DFT results

| Compound | Space group | Theory | Result |
|---|---|---|---|
| rhombohedral Y2Ru3Pt | R-3m | r²SCAN | CIE 1976 lightness 86; color coordinate a* -2; b* 5; CIELAB chroma C* 6 |
| PdSiSb | P21/c | r²SCAN | mean Bader effective charge QB of Pd -0.72 e; mean Bader effective charge QB of Si 0.52 e; mean Bader effective charge QB of Sb 0.20 e |
| hexagonal Y2InC | P63/mmc | r²SCAN | mean Bader basin volume V_Bader of Y 16.3 Å3; mean Bader basin volume V_Bader of In 38.9 Å3; mean Bader basin volume V_Bader of C 20.4 Å3 |
| monoclinic SrCoNbO5 | C2/c | r2SCAN+U shifted to the HSE06 gap | energy at which direct absorption first reaches 1 per micrometre 2.92 eV; calculated absorption onset energy minus bandgap 0.10 eV; energy at which direct absorption first reaches 10 per micrometre 3.55 eV; 589 nm absorption coefficient due to k-conserving transitions 0.00 per μm; theoretical maximum power conversion efficiency of a 0.5 μm thick solar cell from direct absorption 4.8 % |
| tetragonal TiMo5Ga2 | P-4m2 | r²SCAN | ε2^inter(3 eV) 25; ε2^inter(5 eV) 11 |
| trigonal Sr3MgV2O9 | P-3m1 | r2SCAN shifted to the HSE06 gap | index of refraction at 589 nm for light polarized perpendicular to the c-axis 2.55; refractive index at 589 nm for light polarized along c 2.44 |
| C20H24N2O10 | P-1 | r2SCAN+rVV10 | me* 2.30 m₀ |
| gallium albite (NaGaSi3O8) | - | r²SCAN | hole effective mass at 2° from [111] 3.0 m₀; hole effective mass at 17° from [10−1] 25 m₀; hole effective mass at 13° from [1−11] 35 m₀ |
| InGe2SbTe5 | P3m1 | HSE06 | calculated fundamental gap including spin–orbit effects 0.00 eV |
| hexagonal LaPt2B | P6222 | r²SCAN | 450 nm reflectance 43 %; 550 nm reflectance 46 %; 633 nm reflectance 49 %; 650 nm reflectance 52 % |
| monoclinic ordered La2In0.5Ga0.5 | C2/m | r²SCAN | B0 38 GPa |
| orthorhombic ZnVO3 | Pnma | r2SCAN+U shifted to the HSE06 gap | refractive index at 589 nm for light polarized along a 3.01; refractive index at 589 nm for light polarized along b 2.50; refractive index at 589 nm for light polarized along c 2.70 |
| rhombohedral YCo3 | R-3m | r²SCAN | d(log moment)/d(log volume) 0.91; K 121 GPa |
| monoclinic BaCaAu | P21/c | r²SCAN | EFG tensor eigenvalue Vzz for Ba 3.95 ×10²¹ V/m²; Ba-site field-gradient asymmetry parameter 0.52; Ba quadrupolar coupling magnitude 22.6 MHz; Ba NQR frequency ν_NQR (highest line) 11.8 MHz; EFG tensor eigenvalue Vzz for Ca 2.66 ×10²¹ V/m²; Ca-site field-gradient asymmetry parameter 0.24 |
| cubic FrBr | Fm-3m | r2SCAN+rVV10 | E_form -1.94 eV/atom |
| orthorhombic NbRhPt4 | Cmmm | r²SCAN | mean Bader effective charge QB of Nb 1.72 e; mean Bader effective charge QB of Rh -0.15 e; mean Bader effective charge QB of Pt -0.39 e |
| Pb2Bi2NiTi3O12 | P1 | r2SCAN+U | atomic volume 13.2 Å³ per atom |
| monoclinic C14H15NO | Pc | r2SCAN+rVV10 | 2p orbital population per C atom (occupied states) 2.9; normalized first moment of the occupied C 2p projected density of states about the VBM -4.82 eV; 1s orbital population per H atom (occupied states) 0.7; normalized first moment of the occupied H 1s projected density of states about the VBM -5.94 eV; 2p orbital population per O atom (occupied states) 4.7; normalized first moment of the occupied O 2p projected density of states about the VBM -5.20 eV |
| Hf3Zr3ZnBi2 | P-62m | r²SCAN | CIE 1976 lightness 76; color coordinate a* -3; b* 4; CIELAB chroma C* 5 |
| V4Mn2Zn3C3 | C2/c | r²SCAN | mean Bader effective charge QB of V 1.23 e; mean Bader effective charge QB of Mn 0.69 e; mean Bader effective charge QB of Zn -0.42 e; mean Bader effective charge QB of C -1.68 e |
| TaNi2Au | I-4m2 | r²SCAN | real permittivity ε′ at 633 nm 17; imaginary permittivity ε″ at 633 nm 26 |
| triclinic C12H12F4O8Zn | P-1 | r2SCAN+rVV10 | single-crystal elastic constant C44 12.6 GPa; single-crystal elastic constant C55 14.4 GPa; single-crystal elastic constant C66 12.1 GPa; single-crystal elastic constant C14 5.9 GPa; single-crystal elastic constant C15 -8.4 GPa; single-crystal elastic constant C16 -2.0 GPa |
| TlWAsO6 | Ima2 | r²SCAN | r²SCAN bandgap excluding SOC 2.85 eV |
| Fe6Rh5Pt | P2/m | r²SCAN | plasma frequency ωp 5.17 eV; rms Fermi velocity ⟨v_F²⟩^(1/2) 4.44 ×10⁵ m/s; ρλ 11.6 ×10⁻¹⁶ Ω m²; minimum plasma energy ħω_p 5.06 eV; largest intraband plasma frequency 5.23 eV; figure of merit ρλ along the optimal transport axis 10.4 ×10⁻¹⁶ Ω m² |
| tetragonal Pd5Zn2In | I4/mmm | r²SCAN | product of resistivity and electron mean free path along the least favourable axis 14.9 ×10⁻¹⁶ Ω m² |
| IrIn6Ge2 | P-62m | r²SCAN | 5d orbital population per Ir atom (occupied states) 8.2; mean energy of the filled iridium 5d states measured from the Fermi level -2.70 eV; 5s orbital population per In atom (occupied states) 1.2; mean energy of the filled indium 5s states measured from the Fermi level -5.10 eV; 5p orbital population per In atom (occupied states) 1.7; mean energy of the filled indium 5p states measured from the Fermi level -4.20 eV |
| In6GaBi2 | Amm2 | r2SCAN+rVV10 | E_form 0.05 eV/atom |
| tetragonal Hf2Pt3Zn | P4mm | r²SCAN | average interband ε₂ between 800 and 2500 nm 13 |
| Ca2LaMg2In2 | R-3m | r²SCAN | plasma frequency ωp 2.41 eV; rms Fermi velocity ⟨v_F²⟩^(1/2) 3.84 ×10⁵ m/s; ρλ 36.6 ×10⁻¹⁶ Ω m²; minimum plasma energy ħω_p 2.06 eV; largest intraband plasma frequency 2.56 eV; figure of merit ρλ along the optimal transport axis 34.0 ×10⁻¹⁶ Ω m² |
| monoclinic Rb2SmErS4 | P2/m | r2SCAN+rVV10 | electron effective mass mn* (density of states) 1.2 m₀; effective density of states in the conduction band at 300 K 3.1e+19 per cm³; energy distance from the lowest conduction band to the next 0.01 eV; hole mass 0.88 m₀; hole density-of-states effective mass 1.7 m₀; VB effective density of states at 300 K 5.7e+19 per cm³ |
| monoclinic K2CeMnO4 | P2/m | r2SCAN+U | shear modulus 39.5 GPa; E 102 GPa; Poisson's ratio 0.30; density 4.51 g/cc; K 82.9 GPa; elastic anisotropy (universal index) 0.29 |
| Sc4In3Ge | Pmm2 | r²SCAN | λ at the reflectance dip 660 nm; R_min at the reflectivity dip 43 % |